Simulation summary

HSE06 on r²SCAN geometries predicts that an O atom (bonded to 1 In, 1 Ga and 2 Zn at 1.88 to 2.27 Å) in amorphous InGaZnO4 (cooled at 3 K/ps) (defect-free, quenched sample 8) (remark: such values missed their lab check; a learned potential made the glass; the sign means little, as η is near 1) has an electric quadrupole coupling constant C_Q of the O-17 nucleus of -4.02 MHz.